First-principles data

Compound, System, Method, Remark, "Electron capture cross-section σ_n at 300 K via direct multiphonon emission, defect charge q = +2 before capture [cm²]"
α-aluminum(III) oxide, "H–Si defect pair (Hᵢ–Si_Al), total spin moment of 0 μB in the +2 charge state and 1 μB in the +1 charge state", HISS + one-dimensional multiphonon theory with HSE06 coupling, "it has rearranged away from the named sites; one charge is never the lowest (negative U); the pair isn't bound at some charges; one vibration describes it poorly; from an extrapolated curve; other routes probably dominate; such values missed their lab check badly, and real capture can be far faster", 6.6e-16